formula	symmetry	method	L* (CIELAB colour)	CIELAB a*	colour coordinate b*	CIE 1976 a,b chroma
GaIr2Ca2Ge3	Cm	DFT (r2SCAN)	74	1	6	6